Simulation summary

Q: What does DFT-HSE06 give for the O-Sn pair (OC–SnC) in cubic diamond (C) (charge -1, spin 1/2, about C1 symmetry, nucleus: O with 1 C at 1.30 Å and 1 Sn at 1.84 Å, part of the defect, 1.87 Å from the atom with the most spin)?
A: The principal ¹⁷O hyperfine value (smallest in size) is -192 MHz, the principal ¹⁷O hyperfine value (middle in size) is -193 MHz, the principal ¹⁷O hyperfine value (largest in size) is -226 MHz and the core-polarization part of the isotropic ¹⁷O hyperfine coupling is 4.60 MHz.

Task: estimate the RPBE//rev-vdW-DF2 result for CH3CH2O on Ru(0001) with 1.9 preadsorbed MeCp ligands per nm² (A = 1.59 nm²) (remark: the same calculation in rev-vdW-DF2 missed its lab check on clean surfaces; the clean surface's cell may differ in width).
Answer: change in adsorption energy from the clean surface (positive if weaker) 0.24 eV

Task: estimate the r2SCAN ΔSCF on r2SCAN+rVV10 geometries result for an O atom (bonded to Mo, and to Si of the surface; O-Mo 1.83 Å, O-surface Si 1.74 Å) of intact adsorbed MoO2Cl2 on bare Si(100), with buckled dimers (p(2×2)) (coverage 0.85 per nm²) (remark: not checked against measurements; at best metastable, as a reacted form is lower).
Answer: initial-state part of the O 1s shift (relative to O bonded to Mo in gaseous MoO2Cl2) 0.23 eV

Task: estimate the B2GP-PLYP-D3(BJ)//ωB97X-D3(BJ) result for gaseous VCl3(NEt2) (name: trichloro(diethylamido)vanadium) (remark: not checked against measurements; spin-contaminated).
Answer: vertical ionization energy 7.96 eV, vertical electron affinity 2.86 eV and adiabatic electron affinity 3.41 eV

Task: estimate the HSE06 on r2SCAN+rVV10 geometries result for wurtzite Zn0.67Mg0.33O:Si with 2.08% cation-site substitution and 2.08% of cation sites vacant for charge compensation (σ = 0, single SQS configuration, Zn30Mg16SiO48) (remark: this method missed its lab check).
Answer: theoretical band gap (counting any defect levels) 2.75 eV

Task: estimate the optB88-vdW//rev-vdW-DF2 result for the reaction SiH2I2* → SiH2I* + I* on Si-terminated TaSi2(10-12) precovered with 9.2 Cl per nm² (1.53 nm² cell) (remark: not checked against measurements; the surface itself rearranges; the layer rearranges into a lower form than its reference; it may split as it lands; the layer rearranges into a higher form than its reference, and a lower one may exist; the layer has a lower arrangement that the search missed; may include a further rebuilding of the surface; the layer is metastable).
Answer: reaction energy (each species adsorbed separately) 1.01 eV

Task: estimate the r2SCAN+rVV10 result for the reaction O(g) → O(surface) on Ge(111) with 1 ML on-top H (one per top Ge) and 2.4 O/nm² adsorbed (cell area 1.25 nm²) (remark: this method missed its lab check on metals).
Answer: mean reaction energy (from zero up to this coverage) -5.41 eV

Task: estimate the DD-PBE0 on HSE06 geometries result for the F-Y pair (FO–YHf) in monoclinic HfO2 (charge -1, spin 1/2, on the O site with 3 Hf at a mean 2.08 Å, about C1 symmetry, nucleus: F with 2 Hf at 2.16 to 2.22 Å, 1 Y at 2.24 Å and 1 O at 2.47 Å, part of the defect, 2.16 Å from the atom with the most spin).
Answer: isotropic ¹⁹F hyperfine coupling a 12.6 MHz, axial ¹⁹F hyperfine coupling b (A∥ = a + 2b) 6.08 MHz and net spin on the atom (in its Voronoi cell) 0.010 electrons

Q: What does r2SCAN molecular dynamics give for one impact of a neutral 25 eV Cl atom on bare TiN(100) (incident along the normal, on a line that passes 1.08 Å from N at the top and 1.12 Å from Ti 0.2 Å below the top, slab at 0 K, depths below the host's highest atom, negative above it) (remark: the total energy wasn't well conserved; one trajectory, not a mean)?
A: The gain in potential energy (at 0.7 fs) is -2.83 eV, the gain in potential energy (at 5.8 fs) is -3.22 eV, the gain in potential energy (at 10.9 fs) is -2.59 eV, the gain in potential energy (at 16.3 fs) is 2.72 eV, the gain in potential energy (at 21 fs) is 11.15 eV and the gain in potential energy (at 24.9 fs) is 10.40 eV.

Task: estimate the DFT-r2SCAN result for an excess hydrogen atom in a-Ru80P20 (in one cell, at the highest saddle of the easiest endless path, with nearby atoms Ru 1.74, Ru 1.76, Ru 1.83, Ru 2.10, Ru 2.21 Å away) (remark: a learned potential made the glass).
Answer: Bader charge of H -0.19 e, rough partial volume of H 3.0 Å³ and largest displacement of a host atom (one of Ru) 0.12 Å

Task: estimate the HSE06-D3(BJ)//r2SCAN+rVV10 result for the etch step *OH + *OH → *O + H2O(g) (H2O forming from OH and a neighbouring OH; once the site has reacted with 2 HF) on WO3(001) (monoclinic phase, bare surface) (cell area 1.08 nm²) (remark: not checked against measurements; other bonds change too; the initial surface may have a lower form).
Answer: reaction energy (to the separated products, at the best site found) 0.37 eV

Q: What does rev-vdW-DF2 give for the reaction AlH3(N(CH3)3)* → AlH2(N(CH3)3)* + H* on Al/Co-terminated CoAl(110) precovered with 14.3 Al per nm² (0.91 nm² cell) (remark: this method missed its lab check on clean surfaces' barriers; the barrier may be too high, as the path starts above the reactants' lowest state)?
A: The activation barrier from the adsorbed reactant is 0.47 eV, the energy of the transition state relative to the gas-phase reactant is -1.25 eV and the energy of the transition state less that on the clean surface, both relative to the gas is 2.15 eV.

Q: What does DFT-HSE06 give for an indium–oxygen divacancy (VIn–VO) in bixbyite In2O3 (Ia-3) (In site, CN = 6 (O), d_avg = 2.19 Å, M = 1 μB (q = +2), 0 μB (q = +1)) (remark: one charge is never the lowest (negative U); a lower electronic state was found; the host also self-traps holes; such energies were too low in their lab check)?
A: The vertical emission energy if radiative (hole capture at charge +1) is 0.21 eV.

Task: estimate the r2SCAN on HSE06 geometries result for the N-N pair (NO–NO) in monoclinic ZrO2 (P21/c) (charge +2, spin 1, on the O site with 3 Zr at a mean 2.09 Å and the O site with 3 Zr at a mean 2.09 Å, about C1 symmetry, nucleus: N with 1 N at 1.26 Å and 2 Zr at 2.23 to 2.28 Å, part of the defect and with the most spin) (remark: the ground state is unsure).
Answer: net spin on the atom (in its Voronoi cell) 0.821 electrons

Q: What does DFT (LDA) give for a CuInP2S6-type monolayer of CuGaP2S6 in its polar form (the polar form is taken with its dipole pointing up, doped by two symmetric gates, carriers at 300 K, atoms held fixed, steps are vacuum above minus below, each extrapolated to the plane midway between the outermost atoms) (remark: not checked against measurements)?
A: The electrostatic potential step with 10×10¹³ holes per cm² is 453.0 mV, the electrostatic potential step with 3×10¹³ holes per cm² is 444.6 mV, the electrostatic potential step with 1×10¹³ holes per cm² is 439.3 mV, the electrostatic potential step with no carriers is 434.3 mV, the electrostatic potential step with 1×10¹³ electrons per cm² is 425.2 mV and the electrostatic potential step with 3×10¹³ electrons per cm² is 407.8 mV.

Q: What does LAK with a full core hole on r2SCAN geometries give for an O atom (neighbours Ga at 1.84 Å (which has 4 O), Ga at 1.84 Å (4 O), Ga at 1.90 Å (4 O)) in amorphous form of Ga2O3 (defect-free melt-quenched model 6, after rearrangement to a lower-energy configuration, 1 eV broadening, energies calibrated against the measured peak of ZnO) (remark: not checked against measurements; a learned potential made the glass)?
A: The peak cross-section of the O K-edge absorption (the only peak) is 1.36 Mb.

Task: estimate the r2SCAN-D4/SMD//B3LYP-D4 result for the aqueous cleavage of the Si-O bond of Si(OH)3-OSi(OSiH3)3 (a cluster model of SiO2) by water (3 further explicit waters, in pure water, associative path) (remark: this method missed its lab check).
Answer: Gibbs energy of the reactant complex relative to the separated reactants (25 °C) 6.8 kJ/mol, Gibbs energy of the first intermediate relative to the separated reactants (adduct, 25 °C) 46.2 kJ/mol, Gibbs energy of the second intermediate relative to the separated reactants (adduct, 25 °C) 68.6 kJ/mol, Gibbs energy of the third transition state relative to the separated reactants (H transfer, 25 °C) 67.5 kJ/mol, Gibbs energy of the third intermediate relative to the separated reactants (adduct, 25 °C) 71.2 kJ/mol and Gibbs energy of the product complex relative to the separated reactants (25 °C) 23.3 kJ/mol

Task: estimate the optB88-vdW//rev-vdW-DF2 result for the reaction Zr(MeCp)(CH3)* → Zr(MeCp)* + CH3* on Si-terminated ZrSi2(021) (axes c < a < b) (remark: the same calculation in rev-vdW-DF2 missed its lab check).
Answer: activation barrier from the adsorbed reactant 0.19 eV

Task: estimate the RPBE//r2SCAN+rVV10 result for the reaction O-H* + SiMe3(NHSiMe3) + H2O → O-SiMe3* + SiMe3(NH2) + H2O (first ligand exchange) on α-cristobalite SiO2(101) surface with 4.9 single silanol groups/nm² (simulation cell of area 1.63 nm²) (remark: not checked against measurements).
Answer: co-adsorption energy of both molecules before reaction (negative if bound) -0.07 eV, reaction energy (from the separated reactants to the separated products) -0.53 eV, reaction energy (from the separated reactants to the separated products, at the best site found) -0.50 eV, reaction energy (from the separated reactants to the adsorbed products, before desorption) -0.82 eV and desorption energy of both gaseous products 0.29 eV

Q: What does DFT-PBEsol give for the band of the Si-O stretch of OH bonded to Si (the higher in wavenumber of 2 such; one mode per cell) on β-Si3N4(0001) functionalized with OH at 6.0/nm² and NH at 6.0/nm² (simulation cell of 1.5 nm²) (remark: such values missed their lab check in r2SCAN+rVV10)?
A: The harmonic wavenumber is 934 cm-1.

Q: What does r2SCAN ΔSCF give for a Zn atom (neighbours O at 1.91, 1.98 and 2.06 Å; H at 1.65 Å; nearest metal Zn at 2.69 Å; 1.65 Å from the defect) at an O vacancy holding one H (charge +1; as H on metal; the missing O was bonded to 1 In and 3 Zn; nearest metals Zn at 2.0 Å, Zn at 2.1 Å, In at 2.4 Å, Zn at 2.8 Å and Zn at 3.4 Å) in amorphous indium-zinc oxide (1:3 In:Zn) (remark: not checked against measurements; a learned potential made the glass; without the cell's charged background, about 0.2 eV higher per unit of positive charge)?
A: The core-level Zn 2p binding-energy shift (relative to its element's mean in the defect-free film) is 0.50 eV.

Task: estimate the r2SCAN+rVV10//rev-vdW-DF2 result for N2H4(ads) on C6H6-precovered Mo(110) with a C6H6 areal density of 1.7 × 10^14 cm⁻² (A = 1.75 nm²) (remark: the same calculation in rev-vdW-DF2 missed its lab check on clean surfaces).
Answer: adsorption energy (negative if bound) -1.46 eV

Task: estimate the optB88-vdW//rev-vdW-DF2 result for the surface reaction TiI4* → TiI3* + I* on aluminum-terminated Al3Ti(110) precovered with 5.7 C2H5/nm² (A = 1.4 nm²) (remark: the same calculation in rev-vdW-DF2 missed its lab check on clean surfaces' barriers; the saddle has no imaginary mode on a rigid slab; the program warned about an electronic state; the layer rearranges into a higher form than its reference, and a lower one may exist).
Answer: activation barrier from the adsorbed reactant 1.05 eV and energy of the transition state relative to the gas-phase reactant 0.36 eV

Q: What does transition-state theory with Eckart tunneling on ωB97M-V//ωB97X-D3(BJ) give for the gas-phase addition RuO4 + HF → RuO3(OH)F (remark: not checked against measurements; may be far slower at low pressure)?
A: The log10 of the reaction probability per collision (100 °C, high-pressure limit) is -18.0, the log10 of the reaction probability per collision (200 °C, high-pressure limit) is -14.9, the log10 of the reaction probability per collision (300 °C, high-pressure limit) is -12.9 and the log10 of the reaction probability per collision (400 °C, high-pressure limit) is -11.5.

Q: What does r2SCAN+rVV10//rev-vdW-DF2 give for the reaction cyclo[C(CH3)(SiCl2)CHCHCHCH]* → (MeCp)* + SiCl2* on Si-terminated HfSi(210) (axes b < c < a) (remark: the same calculation in rev-vdW-DF2 missed its lab check)?
A: The activation barrier from the adsorbed reactant is 0.59 eV.

Q: What does DFT-r2SCAN give for an O atom (bonded to 2 In and 2 Ga; to 1 In and 2 Ga without the defect; 2.42 Å from the defect) at an O vacancy with one H 5.5 Å away (charge +1; as H on metal; the missing O was bonded to 1 In and 2 Ga; the metals nearest to the vacant site are Ga at 1.8 Å, Ga at 2.1 Å, In at 2.3 Å, Ga at 2.8 Å and Ga at 3.3 Å) in non-crystalline In–Ga–Zn oxide with [In]:[Ga]:[Zn] = 2:3:1 (remark: not checked against measurements; a learned potential made the glass; without the cell's charged background, about 0.2 eV higher per unit of positive charge; with the core hole its sign may differ)?
A: The initial-state O 1s binding-energy shift (relative to its element's mean in the defect-free film) is 0.12 eV and the initial-state O 1s binding-energy shift (relative to the same atom without the defect) is -0.16 eV.

Q: What does ωB97X-D3(BJ) (ωB97X-V for some structures) give for the insertion channel of the gas-phase SiCl2 + RuCl2(CO)3 reaction leading to Ru(SiCl3)Cl(CO)3?
A: The transition-state entropy at 298 K and 1 bar (relative to the separated reactants, singlet path, step 2 of 2) is -183.4 J/(mol K) and the zero-point contribution to the transition-state enthalpy (relative to the separated reactants, singlet path, step 2 of 2) is 2.7 kJ/mol.

Q: What does HISS give for Hf on the Al site (HfAl) in theta-Al2O3 (Al site, CN = 6 (O), d_avg = 1.93 Å, M = 1 μB (q = 0), 0 μB (q = -1)) (remark: such barriers missed their lab check, and real ones can be far lower)?
A: The classical capture barrier from the configuration-coordinate curves (electron capture at charge 0) is 0.08 eV and the Marcus capture barrier (electron capture at charge 0) is 0.07 eV.

Task: estimate the harmonic transition-state theory on rev-vdW-DF2 result for the reaction Si3H8* → SiH3SiH2* + SiH3* on Ni/Si-terminated NiSi(111) precovered with 1.9 dmap per nm² (1.54 nm² cell, dmap: 1-dimethylamino-2-propoxide) (remark: this method missed its lab check on clean surfaces' barriers; an adsorbed state may be short-lived; it may split as it lands; the layer has a lower arrangement that the search missed; getting through the layer probably has a higher barrier; only an estimate, as no saddle converged).
Answer: log10 of the forward rate constant in s⁻¹ (200 °C) 4.6, log10 of the forward rate constant in s⁻¹ (300 °C) 5.6 and log10 of the forward rate constant in s⁻¹ (400 °C) 6.3

Task: estimate the optB88-vdW on rev-vdW-DF2 geometries result for an ordered monolayer of the sulfonic acid C6H6O3S (R-SO3H → RSO3* + ½ H2, R = phenyl) on unmodified platinum (111) (surface density 5 molecules per nm², 2 in each cell) (remark: not checked against measurements; noisy by about 0.05 eV).
Answer: work function of the uncoated surface 5.98 eV

Q: What does DFT-r2SCAN give for a Si dangling bond (backed by two O and one Si) with Sb in place of the Si near the interface of SiO2 on Si(001) (model 2) (0.9 Å into the amorphous SiO2 from interface 1) (remark: one site in one model; the defect moves or rebonds away from this site; not checked against measurements)?
A: The passivation reaction energy (negative if exothermic) exchanging atoms with rhombohedral Sb and Si (Fermi level at mid-gap of Si) is 2.15 eV.

Task: estimate the ωB97X-D3(BJ) result for the entrance-channel complex of the gas-phase W(CH3)4(OH)2 + H2O → W(CH3)3(OH)3 + CH4 protolysis (spin multiplicity 1).
Answer: entropy at 298 K and 1 bar relative to the separated reactants -120.8 J/(mol K) and total Hirshfeld charge on the first reactant's atoms -0.10 e